First-principles data

## bilayer of GaSe-type Ga2SSe (S-Ga-Ga-Se from the bottom) on HfS2 midway between AbC AccA and AbC BaaB stacking, anion positions in capital letters, lowest plane first, strained to remove the lattice mismatch
optB86b-vdW results
remark: not checked against measurements
electrostatic potential of the top vacuum region relative to the bottom one: 264.2 mV

## rutile O2Sn (space group P42/mnm), substitutional Sc impurity at the Sn site, overall spin moment 1 μB when the defect charge is 0, 0 μB when it is -1
HSE results
remark: such energies were too low in their lab check
vertical transition energy for radiative electron capture, initial charge state 0: 1.00 eV
vertical photoionization energy for hole emission from charge state 0: 1.86 eV